- K2NaIrH6 in Fm-3m, cubic, Cd-for-Ir substitution, on 1 of 4 sublattice sites: BLYP (remark: doubtful: it includes the strain energy of another functional's geometry) substitution energy 4.46 eV